Computed values

formula, space group, system, theory, remark, result
Cs₂RuCl₆ (cesium hexachlororuthenate(IV)), Fm3̄m, "Rb replacing Cs, substitution level 1/8", HSE, doubtful, theoretical widest DOS gap near the Fermi level EF 1.738 eV
K₃NiO₂, P4₁2₁2, "neutral H at an interstitial site, 24-atom supercell, elemental reference states", r²SCAN+rVV10, doubtful: it includes the strain energy of another functional's geometry, E_f 0.16 eV
L21 NbRu₂Al, -, "Co replacing Ru, substitution level 1/16", DFT-LDA, doubtful, "near-Fermi-level density of states (DOS, window half-width ≈ 0.4 eV) 0.263 states/eV per atom"
TiHfTaSe₆, Cm, "sheet, thickness of 2 layers", optB88-vdW, -, work function φ 5.26 eV